Calculated properties

Calculations on the RuAl(110)/Si-terminated W5Si3-structured W5Si3(110) interface with r2SCAN+rVV10 yield an interfacial spacing d of 1.75 Å.

Calculations on the W(110)/rutile-structured IrO2(100) interface with r2SCAN+rVV10 yield an interfacial spacing d of 1.49 Å.

With r2SCAN+rVV10, we obtain for Tl(0001) on SrHfO3(001) (orthorhombic perovskite structure) an interfacial spacing d of 2.37 Å.

With r2SCAN+rVV10, we obtain for the CoAl(110)/ZrO2-terminated cubic perovskite-structured BaZrO3(001) interface an interfacial spacing d of 2.14 Å.

With r2SCAN+rVV10, we obtain for the Sn(100)/B-type pentoxide-structured Nb2O5(110) interface an interfacial spacing d of 2.35 Å.

Calculations on the Ag(001)/trigonal boria-structured B2O3(01−11) interface with r2SCAN+rVV10 yield an interfacial spacing d of 2.58 Å.

Calculations on the Rh(111)/X2 oxyorthosilicate-structured Y2SiO5(−111) interface with r2SCAN+rVV10 yield an interfacial spacing d of 2.07 Å.

With r2SCAN+rVV10, we obtain for the Al3Sc(111)/olivine-structured BeAl2O4(101) interface an interfacial spacing d of 1.47 Å.

Calculations on the AgMg(110)/rock salt-structured HfC(110) interface with r2SCAN+rVV10 yield an interfacial spacing d of 2.10 Å.

Calculations on Pt(111) on CaO(110) (rock salt structure) with r2SCAN+rVV10 yield an interfacial spacing d of 2.33 Å.

Calculations on Na(110) on MgO(110) (rock salt structure) with r2SCAN+rVV10 yield an interfacial spacing d of 1.85 Å.

With r2SCAN+rVV10, we obtain for the Pd(111)/fluorite-structured BaF2(111) interface an interfacial spacing d of 2.35 Å.